We ran r2SCAN meta-GGA on K2Au3 [Immm, no. 71] and found that its potassium 3p occupation number per atom is 6.0, its DOS-weighted average of E − EF over occupied K 3p states is -15.04 eV, its gold 5d occupation number per atom is 9.8 and its DOS-weighted average of E − EF over occupied Au 5d states is -4.07 eV. We ran r2SCAN meta-GGA on Al2VS4 [C2/m, no. 12] and found that its aluminum 3p occupation number per atom is 1.7, its vanadium 3d occupation number per atom is 3.8, its occupied V 3d band centre relative to the VBM is -1.28 eV, its sulfur 3p occupation number per atom is 4.7 and its occupied S 3p band centre relative to the VBM is -3.92 eV. We ran r2SCAN meta-GGA on Sc3Co2Si4 [C2/m, no. 12] and found that its scandium 3d occupation number per atom is 2.0, its DOS-weighted average of E − EF over occupied Sc 3d states is -2.25 eV, its cobalt 3d occupation number per atom is 8.0, its DOS-weighted average of E − EF over occupied Co 3d states is -2.12 eV, its silicon 3p occupation number per atom is 3.1 and its DOS-weighted average of E − EF over occupied Si 3p states is -3.53 eV. We ran r2SCAN meta-GGA on HoZn2 [Imma, no. 74] and found that its holmium 5d occupation number per atom is 2.7, its DOS-weighted average of E − EF over occupied Ho 5d states is -1.97 eV, its zinc 3d occupation number per atom is 9.9 and its DOS-weighted average of E − EF over occupied Zn 3d states is -7.26 eV. When TaRhPd6 [I4/mmm, no. 139] is calculated with r2SCAN meta-GGA, the tantalum 5d occupation number per atom is 3.6, the DOS-weighted average of E − EF over occupied Ta 5d states is -3.56 eV, the rhodium 4d occupation number per atom is 8.3, the DOS-weighted average of E − EF over occupied Rh 4d states is -2.87 eV, the palladium 4d occupation number per atom is 9.3 and the DOS-weighted average of E − EF over occupied Pd 4d states is -2.93 eV. When C11H13N5O5 [P1, no. 1] is calculated with r²SCAN+rVV10, the carbon 2p occupation number per atom is 2.4, the occupied C 2p band centre relative to the VBM is -5.66 eV, the hydrogen 1s occupation number per atom is 0.6, the occupied H 1s band centre relative to the VBM is -5.89 eV, the oxygen 2p occupation number per atom is 4.7 and the occupied O 2p band centre relative to the VBM is -3.27 eV. When LiAuCl4 (lithium tetrachloroaurate) [C2/c, no. 15] is calculated with r2SCAN meta-GGA, the gold 5d occupation number per atom is 9.0, the occupied Au 5d band centre relative to the VBM is -3.49 eV, the chlorine 3p occupation number per atom is 5.4 and the occupied Cl 3p band centre relative to the VBM is -1.55 eV. When GaVO4 [Pnc2] is calculated with r2SCAN meta-GGA, the gallium 4s occupation number per atom is 0.5, the occupied Ga 4s band centre relative to the VBM is -5.89 eV, the gallium 4p occupation number per atom is 0.7, the occupied Ga 4p band centre relative to the VBM is -3.95 eV, the vanadium 3d occupation number per atom is 2.8 and the occupied V 3d band centre relative to the VBM is -3.57 eV. We ran r²SCAN+rVV10 on CsYP2Se4S3 [C2, no. 5] and found that its sulfur 3p occupation number per atom is 4.6 and its occupied S 3p band centre relative to the VBM is -2.60 eV. When BaSrLaNbO6 [P222, no. 16] is calculated with r2SCAN meta-GGA, the barium 5p occupation number per atom is 5.9, the occupied Ba 5p band centre relative to the VBM is -10.81 eV, the lanthanum 5d occupation number per atom is 1.3, the occupied La 5d band centre relative to the VBM is -2.16 eV, the lanthanum 4f occupation number per atom is 0.3 and the occupied La 4f band centre relative to the VBM is -1.10 eV. We ran r2SCAN meta-GGA on Sc3Pt7Si4 [C2/m, no. 12] and found that its scandium 3d occupation number per atom is 1.8, its DOS-weighted average of E − EF over occupied Sc 3d states is -2.71 eV, its platinum 5d occupation number per atom is 9.0, its DOS-weighted average of E − EF over occupied Pt 5d states is -4.30 eV, its silicon 3p occupation number per atom is 3.0 and its DOS-weighted average of E − EF over occupied Si 3p states is -4.65 eV. When La2Rh2Ga [Immm, no. 71] is calculated with r2SCAN meta-GGA, the lanthanum 5d occupation number per atom is 2.1, the DOS-weighted average of E − EF over occupied La 5d states is -2.29 eV, the lanthanum 4f occupation number per atom is 0.2, the DOS-weighted average of E − EF over occupied La 4f states is -1.79 eV, the rhodium 4d occupation number per atom is 8.3 and the DOS-weighted average of E − EF over occupied Rh 4d states is -2.37 eV. When Cr3Mn [P4/mmm, no. 123] is calculated with r2SCAN meta-GGA, the chromium 3d occupation number per atom is 5.1, the DOS-weighted average of E − EF over occupied Cr 3d states is -2.79 eV, the manganese 3d occupation number per atom is 5.5 and the DOS-weighted average of E − EF over occupied Mn 3d states is -3.62 eV. When YSiBO5 [P31] is calculated with r2SCAN meta-GGA, the yttrium 4d occupation number per atom is 1.1, the occupied Y 4d band centre relative to the VBM is -3.18 eV, the silicon 3p occupation number per atom is 0.9, the occupied Si 3p band centre relative to the VBM is -4.47 eV, the boron 2p occupation number per atom is 1.0 and the occupied B 2p band centre relative to the VBM is -6.06 eV. We ran r2SCAN meta-GGA on Pt5Ge2 [C2/c, no. 15] and found that its platinum 5d occupation number per atom is 9.0, its DOS-weighted average of E − EF over occupied Pt 5d states is -3.50 eV, its germanium 4s occupation number per atom is 1.4, its DOS-weighted average of E − EF over occupied Ge 4s states is -9.78 eV, its germanium 4p occupation number per atom is 2.7 and its DOS-weighted average of E − EF over occupied Ge 4p states is -4.99 eV. We ran r2SCAN meta-GGA on TaW14Mo [Cmmm] and found that its tantalum 5d occupation number per atom is 4.0, its DOS-weighted average of E − EF over occupied Ta 5d states is -2.83 eV, its tungsten 5d occupation number per atom is 4.9, its DOS-weighted average of E − EF over occupied W 5d states is -3.12 eV, its molybdenum 4d occupation number per atom is 5.2 and its DOS-weighted average of E − EF over occupied Mo 4d states is -3.02 eV.